First-principles data

Formula, Space group, Functional, Remark, Result
orthorhombic Hf₂ZrGa₃, No. 65, OFR2, -, "near-Fermi-level density of states (DOS, window half-width ≈ 0.2 eV) 0.614 states/eV per atom"
tetragonal TaNi, No. 129, DFT (PBEsol), -, "near-Fermi-level density of states (DOS, window half-width ≈ 0.2 eV) 0.553 states/eV per atom; average band velocity magnitude at EF 4.455 10⁵ m/s; VRH shear modulus G 86.97 GPa; VRH-averaged elastic modulus E 231.8 GPa; elastic stiffness c11 298.4 GPa; elastic stiffness c12 206.0 GPa"
orthorhombic LiFeSeS, No. 24, r2SCAN+rVV10, not the ground state; doubtful, "near-Fermi-level density of states (DOS, window half-width ≈ 0.2 eV) 0.673 states/eV per atom"
trigonal Nb₃TiC₂Ge₂, No. 156, optB88-vdW, -, "near-Fermi-level density of states (DOS, window half-width ≈ 0.2 eV) 0.511 states/eV per atom"
cubic K₂ZrTaO₆, No. 225, MS2, -, "near-Fermi-level density of states (DOS, window half-width ≈ 0.2 eV) 0.520 states/eV per atom"
tetragonal Y₃Ag₂Al, No. 123, hybrid DFT (HSE06), -, "near-Fermi-level density of states (DOS, window half-width ≈ 0.2 eV) 0.425 states/eV per atom"
hexagonal PdAl₆Ge₂, No. 189, OFR2, -, "near-Fermi-level density of states (DOS, window half-width ≈ 0.2 eV) 0.301 states/eV per atom"
AgNiP, F-43m, WC, -, "near-Fermi-level density of states (DOS, window half-width ≈ 0.2 eV) 0.649 states/eV per atom; average band velocity magnitude at EF 5.956 10⁵ m/s"